Computed values

[r2SCAN-L] zinc silicate (Zn2SiO4) in Cmmm: energy of formation = -1.93 eV per atom [experiment: Zn2SiO4 (R-3): formation enthalpy -2.4233 eV/atom (298 K)]
[PBEsol] HfCuGe (hafnium copper germanide) in P63/mmc (remark: without LO-TO splitting): top optical phonon = 274 cm⁻¹